r2SCAN+rVV10 predicts that the etch step F2(g) → F (on a further Si and a further Si) + F (on its neighbour Si), with the surface's Si-Si parted (the first reaction of F2 near the Ge-Si dimer bond of (*Si)2(*SiF)GeF; Ge in place of the reacting Si atom) on F-terminated Si(100)-(2×1), one F per dimer atom (A = 1.18 nm² per surface cell) has a F-F distance at the transition state, a bond that the reaction breaks of 1.45 Å and a lower bound on the magnitude of the transition-state imaginary frequency of 129 cm^-1. r2SCAN+rVV10 predicts that the etch step F2(g) → F (on a further Ge) + F (on its neighbour Si and the site's own Ge), with the surface's Si-Ge (the named bond) parted (the first reaction of F2 near the Ge-Si back bond of (*Si)2(*SiF)GeF) on Si0.5Ge0.5(100)-(2×1), with one F on each dimer atom (at a site where one Si atom starts bonded to Si at 2.35, Ge at 2.39, Ge at 2.40, Ge at 2.40 Å, 1.22 nm² cell) (remark: one random arrangement of the alloy) has a F-F distance at the transition state, a bond that the reaction breaks of 1.44 Å and a lower bound on the magnitude of the transition-state imaginary frequency of 137 cm^-1.